HSEsol run on Bi2PbTe4, sheet finished: electron affinity = 4.40 eV
r2SCAN+rVV10 run on Sc2Ge2Se5, sheet, -1% in-plane biaxial strain finished: electron affinity = 4.69 eV
PBEsol run on MgI2, sheet finished: electron affinity = 2.73 eV
RPBE run on GeSe, sheet (remark: doubtful: it relaxed to a cell whose proportions differ from the given one's by over 8%) finished: electron affinity = 3.27 eV
SCAN run on PtSnS4, sheet finished: electron affinity = 4.79 eV
PBEsol run on LiBiCl4, sheet, +1.5% biaxial strain in its plane finished: electron affinity = 4.79 eV
PBE+D3(BJ) run on GaInS2, sheet, constrained to the InGaSe2 lattice (remark: doubtful) finished: electron affinity = 5.23 eV
PBEsol run on GeO, sheet finished: electron affinity = 3.50 eV
RPBE run on Mo2SSe3, sheet (remark: doubtful) finished: electron affinity = 3.79 eV
PBE run on WSSe, sheet, -0.5% in-plane biaxial strain finished: electron affinity = 3.68 eV
PBE run on ZrSSe, sheet finished: electron affinity = 5.11 eV
PBE run on ZrS2, sheet, constrained to the SnS2 lattice finished: electron affinity = 5.27 eV